Computed values

1. Cs₂NaRhI₆ (Fm3̄m): r2SCAN+rVV10 formation energy per atom -1.11 eV/atom
2. ThCo₂GeSi (I4mm): DFT-r2SCAN formation energy per atom -0.65 eV/atom
3. Ba₅Pt₃Sb (P3m1): r2SCAN+rVV10 formation energy per atom -0.82 eV/atom
4. Ba₃Ga₂O₅Br₂ (I4/mmm): r2SCAN+rVV10 formation energy per atom -2.54 eV/atom
5. Zr₃Mn₃SiAs₂ (P6̄2m): DFT-r2SCAN formation energy per atom -0.87 eV/atom
6. MgGaAlO₄ (Imma): DFT-r2SCAN formation energy per atom -2.81 eV/atom
7. B2 LiMg: DFT-PBEsol formation energy per atom -0.06 eV/atom
8. Cs₂Ru₃Rh₃P₅ (I4̄m2): r2SCAN+rVV10 formation energy per atom -0.76 eV/atom
9. RhPt₅Sn₂ (I4mm): DFT-r2SCAN formation energy per atom -0.39 eV/atom
10. Th₄C₃O (Pm3̄m): DFT-PBE formation energy per atom -0.94 eV/atom
11. Cu3Au-type TaIr₃: DFT-r2SCAN formation energy per atom -0.75 eV/atom
12. Y₂H₃Se (P4/nmm): r2SCAN+rVV10 formation energy per atom -1.20 eV/atom
13. LaMgVO5 (P21/c): DFT-r2SCAN formation energy per atom -3.11 eV/atom
14. TaSb (P6̄m2): r2SCAN+rVV10 formation energy per atom 0.00 eV/atom
15. ZrMnAs (P-62m): DFT-r2SCAN formation energy per atom -0.86 eV/atom
16. Ca₂MgGa₂ (P4/mbm): DFT-r2SCAN formation energy per atom -0.40 eV/atom